Computed values

| Formula | Symmetry | System | Theory | Result |
|---|---|---|---|---|
| tetragonal Hg2SnSiP4 | I-4, no. 82 | Ni_i | r²SCAN | binding energy of one added Ni atom -0.88 eV; volume that one added Ni atom takes up 8.1 Å³; change of the cell's net moment with one Ni atom added 0.00 μB |
| trigonal NiGa2Se4 | P-3m1, no. 164 | - | HSE | calculated least direct gap 1.69 eV |